Relaxed structures from a DFT study of interstitial Zn at the Al core of the 90° Shockley partial in AlAs (F-43m)

They can include metastable forms and reference structures, such as a clean host or a free molecule. Learned potentials proposed many of the starting structures, and made any amorphous part.

The defect in the dipole's cell (Al288As288Zn, charge -2), relaxed in r2SCAN:
577
Lattice="19.6482 -19.728 0.0167 22.0094 19.728 -0.0284 0 0 16.0645" pbc="T T T"
As 20.449 -16.853 0.035
Al 22.744 -16.025 0.026
As 15.682 -13.55 0.028
As 22.639 -13.562 0.017
Al 18.006 -12.729 0.024
As 10.988 -10.287 0.039
As 17.974 -10.265 0.018
Al 13.315 -9.428 0.01
Al 20.296 -9.445 0.013
As 20.327 -6.985 0.012
As 27.217 -7.01 0
Al 22.647 -6.16 0.004
Al 29.526 -6.217 0.013
Al 8.605 -6.138 0.035
Al 15.704 -6.143 0.008
As 29.572 -3.772 0.001
As 36.261 -3.779 0.002
As 22.764 -3.702 0.004
Al 3.8 -2.874 0.035
Al 18.199 -2.864 0.002
As 18.598 -0.423 0.002
As 38.266 -0.427 0.002
Al 7.938 0.397 0.035
As 35.485 2.839 0.035
As 21.216 2.88 -0.006
Al 30.622 3.579 0.046
Al 37.8 3.713 0.016
Al 16.702 3.771 -0.001
As 30.654 6.079 0.021
As 16.759 6.214 0.002
As 23.649 6.166 -0.003
Al 32.986 6.948 0.011
Al 19.058 7.016 0.001
Al 25.985 6.97 -0.004
As 26.003 9.439 0.002
As 19.06 9.469 0.007
Al 14.452 10.237 0.013
Al 21.366 10.285 0.003
Al 28.333 10.258 0.006
As 14.416 12.679 0.041
As 21.312 12.744 0.007
As 28.295 12.73 0.002
Al 16.705 13.506 0
Al 23.622 13.561 0.005
As 23.499 16.021 0.007
Al 18.869 16.838 0.002
As 8.514 -3.679 0.05
As 3.466 -0.42 0.087
Al 1.13 0.418 0.059
Al 31.879 -3.023 0.158
Al 13.994 0.623 0.253
As 32.408 -0.617 0.6
Al 11.661 0.605 1.348
As 34.68 -0.598 1.789
As 12.249 -3.574 1.866
As 28.74 -0.474 1.892
As 10.979 2.93 1.919
As 16.984 -16.842 2.042
Al 19.294 -16.015 2.039
As 19.175 -13.556 2.028
As 26.071 -13.532 1.994
Al 14.469 -12.763 2.033
Al 21.486 -12.737 2.021
As 14.467 -10.276 2.026
As 21.446 -10.278 2.017
As 28.335 -10.286 1.994
Al 23.754 -9.45 2.012
Al 30.65 -9.529 2.003
Al 9.827 -9.41 2.044
Al 16.803 -9.446 2.026
As 30.632 -7.104 2.003
As 16.841 -6.976 2.029
As 23.776 -6.996 2.009
As 9.837 -6.914 2.041
Al 19.178 -6.158 2.02
Al 26.087 -6.186 2.001
Al 12.184 -6.06 1.964
As 5.027 -3.681 2.047
As 19.306 -3.696 2.024
As 26.169 -3.729 1.992
Al 35.112 -3.02 2.016
Al 21.646 -2.862 2.007
Al 28.479 -2.935 1.99
Al 14.694 -2.813 1.992
As 21.969 -0.41 2.012
Al 17.554 0.417 2.034
Al 24.303 0.432 1.969
Al 39.3 0.428 2.029
As 4.237 2.865 2.013
As 17.782 2.879 2.007
As 24.691 2.878 2.002
Al 34.182 3.568 2.025
Al 6.498 3.75 1.97
Al 20.09 3.71 2.01
Al 27.066 3.671 1.998
Al 13.245 3.799 1.971
As 27.144 6.144 2.013
As 34.146 6.072 2.015
As 13.303 6.232 2.002
As 20.186 6.173 2.011
Al 29.493 6.944 2.032
Al 8.719 7.006 1.956
Al 15.608 7.002 2.011
Al 22.503 6.994 2.01
As 15.606 9.446 2.022
As 29.516 9.435 2.02
As 22.523 9.459 2.013
Al 17.901 10.271 2.018
Al 24.845 10.277 2.014
As 17.848 12.725 2.026
As 24.806 12.745 2.015
Al 20.141 13.555 2.017
Al 27.129 13.579 2.016
As 20.015 16.013 2.019
Al 22.305 16.849 2.012
As 21.982 19.306 2.016
Al 32.919 -6.306 2.094
Al 7.354 -2.803 2.084
As 15.277 -0.418 2.069
Al 4.657 0.418 2.072
As 31.75 2.761 2.106
As 32.865 -3.88 2.194
As 7.038 -0.35 2.182
Al 30.995 0.387 2.32
As 11.8 -0.386 3.672
Al 11.199 -2.759 3.94
Al 27.676 0.385 3.886
Al 9.875 3.782 3.949
As 20.452 -16.852 4.041
Al 22.75 -16.026 4.037
As 15.672 -13.567 4.035
As 22.632 -13.57 4.028
Al 17.998 -12.74 4.032
Al 24.929 -12.746 4.017
As 10.989 -10.279 4.045
As 17.972 -10.276 4.029
As 24.879 -10.298 4.017
Al 20.293 -9.454 4.022
Al 27.184 -9.503 4.006
Al 13.309 -9.398 4.026
As 27.168 -7.068 4.009
As 20.327 -6.994 4.021
As 13.327 -6.905 4.007
Al 29.485 -6.353 4.007
Al 22.645 -6.165 4.014
Al 15.686 -6.119 4.036
As 29.461 -3.942 3.977
As 15.789 -3.651 4.045
As 22.761 -3.708 4.009
Al 3.784 -2.881 4.044
Al 25.08 -2.883 3.995
Al 18.172 -2.848 4.032
As 3.442 -0.426 4.026
As 25.365 -0.427 3.984
As 38.057 -0.418 3.971
Al 1.116 0.418 4.025
Al 14.097 0.4 4.039
Al 20.9 0.429 4.05
Al 35.641 0.393 3.973
As 28.211 2.817 4.026
As 14.336 2.871 3.966
As 21.22 2.882 4.022
As 35.446 2.85 4.017
As 7.574 3.007 4.005
Al 16.636 3.696 4.007
Al 23.557 3.709 4.019
Al 37.784 3.694 4.004
As 9.864 6.224 3.959
As 16.728 6.156 4.016
As 23.659 6.175 4.02
Al 12.162 7.012 4.005
Al 19.032 6.985 4.019
Al 25.996 6.986 4.026
Al 32.989 6.954 4.025
As 12.15 9.442 4.008
As 19.048 9.445 4.024
As 26.027 9.463 4.023
Al 14.457 10.223 4.038
Al 21.354 10.272 4.021
Al 28.36 10.303 4.028
As 21.304 12.733 4.023
As 28.359 12.795 4.02
Al 16.691 13.531 4.039
Al 23.614 13.553 4.02
As 23.488 16.013 4.016
Al 18.838 16.86 4.014
Al 8.681 -6.016 4.052
As 36.229 -3.739 4.07
As 8.711 -3.497 4.059
As 18.563 -0.404 4.092
Al 30.617 3.613 4.105
As 30.649 6.101 4.065
As 14.424 12.656 4.075
Al 31.673 -3.052 4.186
Al 8.047 0.607 4.279
As 31.124 -0.639 4.603
Al 10.376 0.617 5.375
As 28.857 -0.662 5.74
As 10.992 2.943 5.941
As 16.965 -16.844 6.037
Al 19.279 -16.022 6.04
As 19.167 -13.561 6.04
As 26.064 -13.53 6.04
Al 14.511 -12.719 6.045
Al 21.476 -12.739 6.032
As 21.435 -10.282 6.032
As 28.334 -10.291 6.015
As 14.489 -10.245 6.03
Al 23.744 -9.465 6.023
Al 30.646 -9.516 6.032
Al 16.821 -9.433 6.037
As 30.623 -7.09 6.034
As 16.858 -6.97 6.032
As 23.756 -7.013 6.024
Al 19.194 -6.155 6.031
Al 26.067 -6.226 6.019
Al 12.181 -6.049 6.035
As 26.121 -3.777 6.007
As 4.999 -3.71 6.044
As 19.329 -3.698 6.026
As 12.235 -3.556 6.043
Al 28.438 -3.081 5.983
Al 21.67 -2.864 6.026
Al 7.313 -2.827 6.046
As 22.037 -0.417 6.035
Al 24.363 0.429 6.028
Al 39.259 0.422 5.976
As 4.221 2.874 6.038
As 17.755 2.877 6.024
As 24.706 2.879 6.03
Al 13.28 3.736 5.982
Al 20.075 3.702 6.025
Al 27.08 3.667 6.043
Al 34.275 3.692 6.05
Al 6.491 3.754 6.034
As 27.152 6.142 6.038
As 13.296 6.186 6.004
As 20.179 6.166 6.027
As 34.199 6.162 6.032
Al 8.719 6.998 5.979
Al 15.6 6.984 6.026
Al 22.496 6.99 6.027
As 15.606 9.428 6.041
As 29.517 9.446 6.044
As 22.519 9.453 6.028
Al 17.898 10.269 6.032
Al 24.84 10.269 6.03
As 17.85 12.724 6.04
As 24.796 12.733 6.026
Al 20.14 13.565 6.027
Al 27.118 13.56 6.024
As 20.014 16.027 6.019
Al 22.308 16.857 6.02
As 21.97 19.314 5.986
Al 9.831 -9.408 6.053
As 9.839 -6.915 6.054
Al 32.909 -6.27 6.088
Al 35.057 -2.901 6.07
Al 14.652 -2.791 6.073
As 6.745 -0.422 6.099
As 34.686 -0.445 6.06
Al 4.471 0.412 6.069
Al 17.384 0.429 6.085
As 31.947 2.832 6.095
Al 29.497 6.958 6.071
As 32.84 -3.833 6.154
As 14.998 -0.345 6.186
Al 32.355 0.406 6.4
As 10.228 -0.38 7.724
Al 28.017 0.337 7.941
Al 22.717 -16.013 8.045
As 22.623 -13.557 8.042
Al 24.917 -12.716 8.037
As 17.981 -10.256 8.049
As 24.878 -10.274 8.036
Al 27.188 -9.489 8.024
Al 13.324 -9.415 8.043
Al 20.302 -9.441 8.044
As 27.18 -7.053 8.029
As 20.334 -6.98 8.044
As 13.358 -6.94 8.022
Al 29.49 -6.301 8.041
Al 22.655 -6.158 8.038
Al 15.709 -6.135 8.044
As 29.492 -3.886 8.022
As 15.847 -3.677 8.037
As 22.785 -3.696 8.034
Al 18.212 -2.858 8.041
Al 25.115 -2.867 8.026
Al 10.82 -2.784 7.981
As 18.604 -0.417 8.029
As 25.581 -0.429 7.961
As 38.218 -0.408 8.018
Al 1.076 0.415 8.044
Al 20.929 0.426 8.031
Al 35.887 0.433 8.013
As 28.313 2.801 8.014
As 7.632 2.886 8.019
As 21.218 2.881 8.033
As 35.503 2.886 8.044
As 14.422 3.032 8.018
Al 23.558 3.704 8.038
Al 37.816 3.726 8.028
Al 9.892 3.769 7.955
Al 16.707 3.777 8.035
As 9.859 6.21 7.986
As 16.761 6.217 8.038
As 23.651 6.167 8.037
Al 12.164 6.995 8.012
Al 19.058 7.02 8.035
Al 25.988 6.967 8.047
Al 33.006 6.976 8.047
As 12.15 9.432 8.022
As 26.005 9.437 8.041
As 19.062 9.472 8.038
Al 14.452 10.235 8.045
Al 21.366 10.291 8.034
As 21.312 12.75 8.033
As 28.294 12.731 8.041
Al 16.688 13.545 8.042
Al 23.622 13.566 8.033
As 23.505 16.025 8.026
Al 18.851 16.858 8.028
As 20.426 -16.853 8.053
As 15.697 -13.536 8.054
Al 18.016 -12.721 8.052
As 10.993 -10.261 8.065
Al 8.605 -6.141 8.065
As 8.513 -3.687 8.059
As 36.231 -3.725 8.06
Al 3.811 -2.875 8.071
As 3.4 -0.427 8.084
Al 7.896 0.415 8.066
Al 30.726 3.577 8.109
As 30.683 6.081 8.07
Al 28.333 10.262 8.054
As 14.416 12.675 8.07
Al 31.731 -2.984 8.168
Al 14.028 0.632 8.282
As 31.374 -0.582 8.405
Al 11.725 0.646 9.411
As 12.261 -3.575 9.906
As 26.068 -13.533 10.031
As 28.336 -10.277 10.031
Al 23.752 -9.454 10.049
Al 30.65 -9.505 10.047
As 23.771 -7.003 10.046
Al 26.082 -6.204 10.041
Al 12.177 -6.061 10.004
As 26.16 -3.756 10.037
Al 28.475 -2.992 10.036
Al 21.681 -2.851 10.045
Al 14.7 -2.809 10.032
As 28.914 -0.587 9.979
As 22.059 -0.406 10.033
As 34.863 -0.433 10.042
Al 24.438 0.405 9.995
Al 39.333 0.44 10.028
As 4.205 2.906 10.04
As 10.99 2.949 9.959
As 17.788 2.885 10.041
As 24.733 2.863 10.028
Al 27.123 3.627 10.038
Al 6.487 3.746 10.009
Al 20.093 3.717 10.042
Al 13.256 3.817 10.004
As 27.167 6.113 10.041
As 13.306 6.248 10.037
As 20.187 6.178 10.042
As 34.214 6.17 10.05
Al 8.715 7.014 9.992
Al 15.612 7.014 10.045
Al 22.502 7.001 10.043
As 22.523 9.466 10.043
Al 17.902 10.281 10.045
Al 24.843 10.285 10.045
As 17.851 12.734 10.045
As 24.806 12.753 10.042
Al 20.143 13.564 10.04
Al 27.126 13.597 10.047
As 20.023 16.021 10.031
Al 22.313 16.851 10.03
As 22 19.309 10.03
As 16.98 -16.832 10.068
Al 19.288 -16.012 10.067
As 19.177 -13.552 10.061
Al 14.523 -12.709 10.068
Al 21.485 -12.733 10.056
As 21.446 -10.275 10.052
As 14.495 -10.236 10.059
Al 9.828 -9.409 10.079
Al 16.826 -9.421 10.06
As 30.63 -7.075 10.055
As 16.859 -6.955 10.062
As 9.827 -6.917 10.081
Al 32.917 -6.252 10.095
Al 19.197 -6.143 10.055
As 32.868 -3.822 10.144
As 5.063 -3.661 10.075
As 19.334 -3.682 10.058
Al 35.093 -2.894 10.075
Al 7.436 -2.784 10.131
As 15.307 -0.414 10.096
Al 17.576 0.423 10.063
Al 4.53 0.463 10.071
As 31.997 2.796 10.113
Al 34.302 3.699 10.067
Al 29.515 6.925 10.079
As 29.522 9.42 10.057
As 15.607 9.456 10.055
As 6.903 -0.334 10.188
Al 32.526 0.354 10.273
Zn 9.601 -1.006 10.506
As 11.957 -0.372 11.767
Al 11.121 -2.752 11.927
Al 27.193 -9.479 12.043
As 13.331 -6.903 12.041
As 22.794 -3.696 12.05
As 25.526 -0.431 12.011
Al 35.952 0.44 12.026
As 28.295 2.794 12.049
As 14.365 2.917 12.001
As 21.228 2.88 12.044
As 7.583 2.988 12.032
Al 16.662 3.724 12.042
Al 23.569 3.697 12.033
Al 9.874 3.793 11.984
As 9.863 6.234 11.994
As 16.738 6.178 12.05
As 23.658 6.165 12.042
Al 12.162 7.026 12.041
Al 19.041 6.997 12.048
Al 25.994 6.971 12.039
As 26.014 9.446 12.047
As 12.151 9.459 12.047
As 19.052 9.453 12.049
Al 21.357 10.28 12.05
As 21.306 12.739 12.048
As 28.322 12.759 12.049
Al 23.613 13.559 12.047
As 23.492 16.018 12.041
Al 18.876 16.86 12.045
As 20.439 -16.849 12.078
Al 22.733 -16.011 12.079
As 22.632 -13.556 12.067
As 15.703 -13.539 12.075
Al 18.021 -12.722 12.071
Al 24.933 -12.737 12.053
As 10.995 -10.275 12.082
As 17.987 -10.26 12.064
As 24.89 -10.286 12.053
Al 13.315 -9.394 12.062
Al 20.306 -9.442 12.061
As 20.342 -6.982 12.058
As 27.19 -7.042 12.051
Al 29.498 -6.271 12.063
Al 22.66 -6.153 12.055
Al 8.641 -6.094 12.117
Al 15.69 -6.114 12.068
As 29.506 -3.858 12.065
As 36.262 -3.732 12.066
As 15.799 -3.646 12.078
Al 31.755 -2.966 12.149
Al 3.791 -2.88 12.058
Al 25.123 -2.869 12.054
Al 18.184 -2.842 12.06
As 3.429 -0.425 12.067
As 18.589 -0.401 12.114
As 38.274 -0.405 12.054
Al 27.933 0.326 12.065
Al 1.114 0.422 12.061
Al 20.932 0.425 12.054
Al 14.227 0.461 12.096
As 35.511 2.886 12.074
Al 30.722 3.519 12.115
Al 37.822 3.726 12.058
As 30.688 6.042 12.084
Al 33.004 6.959 12.061
Al 14.456 10.251 12.063
Al 28.344 10.278 12.054
As 14.424 12.689 12.082
Al 16.702 13.543 12.056
As 8.663 -3.609 12.154
As 31.538 -0.557 12.282
Al 8.043 0.575 12.264
Al 10.42 0.59 13.398
As 12.224 -3.556 14.034
As 29.012 -0.529 14.04
As 22.043 -0.417 14.046
As 34.89 -0.448 14.01
Al 24.378 0.418 14.006
As 10.986 2.933 13.963
As 24.714 2.872 14.04
Al 13.279 3.734 14.018
Al 20.083 3.702 14.048
Al 27.088 3.669 14.026
As 27.15 6.143 14.049
As 13.297 6.185 14.034
Al 8.721 7.011 14.014
As 16.981 -16.838 14.1
Al 19.291 -16.015 14.092
As 19.178 -13.553 14.083
As 26.071 -13.532 14.071
Al 14.51 -12.724 14.078
Al 21.486 -12.731 14.077
As 21.447 -10.273 14.071
As 28.341 -10.275 14.05
As 14.488 -10.249 14.065
Al 30.648 -9.487 14.07
Al 9.832 -9.427 14.093
Al 16.821 -9.434 14.07
Al 23.755 -9.448 14.059
As 30.637 -7.055 14.075
As 16.859 -6.971 14.063
As 23.777 -6.996 14.063
As 9.843 -6.943 14.104
Al 19.194 -6.154 14.062
Al 26.088 -6.186 14.058
Al 32.928 -6.247 14.11
Al 12.176 -6.05 14.063
As 32.887 -3.813 14.145
As 4.976 -3.715 14.078
As 19.329 -3.697 14.056
As 26.182 -3.744 14.065
Al 7.292 -2.856 14.104
Al 21.671 -2.862 14.051
Al 28.478 -2.89 14.052
Al 35.12 -2.908 14.07
Al 14.647 -2.789 14.096
As 6.773 -0.432 14.124
Al 4.493 0.409 14.097
Al 17.411 0.427 14.115
Al 39.369 0.437 14.064
As 4.224 2.873 14.064
As 17.764 2.878 14.055
Al 6.498 3.746 14.064
Al 34.283 3.67 14.092
As 34.201 6.146 14.071
As 20.181 6.167 14.055
Al 29.501 6.937 14.065
Al 15.598 6.993 14.057
Al 22.498 6.987 14.05
As 15.602 9.441 14.067
As 29.517 9.428 14.063
As 22.515 9.451 14.057
Al 17.902 10.263 14.058
Al 24.836 10.265 14.055
As 17.859 12.713 14.055
As 24.787 12.729 14.056
Al 20.148 13.558 14.06
Al 27.107 13.554 14.054
As 20.033 16.017 14.055
Al 22.324 16.853 14.056
As 22.05 19.315 14.065
As 15.037 -0.347 14.242
As 31.962 2.77 14.17
Al 32.552 0.343 14.286
As 10.227 -0.409 15.7
Al 27.772 0.378 15.905
As 13.354 -6.949 16.049
Al 25.085 -2.867 16.048
Al 10.833 -2.794 15.967
As 25.417 -0.42 16.035
Al 20.917 0.427 16.043
Al 35.95 0.397 16.002
As 28.217 2.827 16.045
As 7.634 2.871 16.047
Al 23.555 3.702 16.047
Al 9.889 3.762 15.984
As 9.86 6.205 16.013
Al 12.165 6.989 16.041
As 12.154 9.424 16.046
Al 24.928 -12.705 16.067
As 24.896 -10.257 16.067
Al 27.206 -9.456 16.057
As 15.836 -3.685 16.062
As 14.418 3.021 16.05
